Compound & Symmetry & System & Method & Remark & Surface energy γ [J m-2] \\
\hline
ScPt2In & P4/mmm & (110) surface, 7.3 Å film & PBEsol & - & 1.0 \\
SrFeCoSi2 & I-4m2 & (100) surface, 5.9 Å film & PBEsol & - & 1.8 \\
InSc2N3 & P4/nmm, tetragonal & (100) slab, thickness t = 4.8 Å & SevenNet-0 (machine-learned potential) & - & 2.2 \\
IrHf2Si2 & P4/mbm, tetragonal & (100) slab, thickness t = 9.3 Å & optPBE-vdW & doubtful: it includes the strain energy of another functional's geometry & 2.0 \\
WCoP2 & P6_3/mmc, hexagonal & (11-20) slab, thickness t = 6.5 Å & PBEsol & - & 2.5 \\
Ni5Mo & P-62m, hexagonal & (10-10) slab, thickness t = 7.5 Å & r²SCAN & - & 2.7 \\
ilmenite-type ZnSiO3 & R-3 & (11-20) surface, 9.5 Å film & TM & doubtful: it includes the strain energy of another functional's geometry & 1.5 \\
ZnCaBa & P4/nmm, tetragonal & (110) slab, thickness t = 8.1 Å & r2SCAN+SOC & doubtful: it includes the strain energy of another functional's geometry & 0.5 \\